First-principles data

SrV2O6 [#12] (biaxially strained by +2.4% in the (010) plane) was studied in r²SCAN (remark: doubtful: two programs disagree under PBEsol), where its shortest Sr–neighbor distance in the first coordination shell equals 2.462 angstrom and its strain along the (010) plane normal equals -0.431 %. Within HSE06, BaSr2NiO4 [#15] is found to have a shortest Sr–neighbor distance in the first coordination shell of 2.587 angstrom and a maximum first-shell bond length around strontium of 2.769 angstrom.